DFT results

crystal  space group  method  maximum altermagnetic spin splitting [eV]  average altermagnetic spin splitting [eV]  altermagnetic (AM) stabilisation energy ΔE = min(E_non-AM) − min(EAM) [meV per magnetic atom]
Gd4Mo4O11  Pbam, no. 55  r²SCAN+U  0.03  0.005  0.4
InRuO4  I41md  DFT-r2SCAN  0.46  0.102  16.1
Ni6FeO7  C2  r²SCAN+U  1.31  0.457  1.5
Co4VO6(PO4)  C2, no. 5  r²SCAN+U  0.33  0.080  20.3